Computed values

We ran HSE06 ΔSCF on r²SCAN+rVV10 geometries on a surface Al atom (bonded to 5 O, and to O of the adsorbate; 2.0 Å below the adsorbate-free surface's top heavy atom) beside intact adsorbed Ti(OiPr)4 on amorphous Al2O3 with 7.2 OH groups/nm² (areal coverage of 0.45 per square nanometer) (remark: its lab check passed, but had no case like this; one small patch, and a learned potential made the glass; the surface is metastable, as it has a lower form; a bond of the surface opens) and found that its Al 2p3/2 relative binding energy (substrate line set to zero) is 0.63 eV.